Calculated properties

formula	space group	method	remark	result
MoSi3	I4/mmm	r²SCAN	-	volume 14.4 Å³/atom
Ir2O3F	P-1	r²SCAN	-	density 10.91 g/cm³; energy above competing phases 137 meV/atom; cohesive energy 4.86 eV/atom; states at Fermi level 0.48 per eV per atom
Ni3(PO4)2	R-3m	r²SCAN+U	-	net magnetic moment 0.00 μB/atom
Mo2SiO6	P21	r²SCAN	-	density 5.04 g/cm³; energy above competing phases 44 meV/atom; cohesive energy 6.03 eV/atom; states at Fermi level 0.11 per eV per atom
Mn4O3(SO4)	P1	r²SCAN+U	-	volume 16.0 Å³/atom
ReSi18N30H11	P1	HSE	-	theoretical least direct gap 1.80 eV
BaPd6TiS8	Pm-3	r²SCAN	the magnetic order is undecided	largest atomic moment 0.76 μB; magnetisation 0.00 T; size of the spin polarisation at Fermi level 0.00 %; lead of parallel spins over the best other order -2.5 meV per magnetic atom
magnesium boron nitride (Mg3BN3)	P63/mmc	HSE	-	theoretical least direct gap 2.53 eV